DFT results

We ran WC on PdIn (P6₃/mmc, no. 194) (remark: without LO-TO splitting) and found that its highest zone-center phonon is 187 cm-1.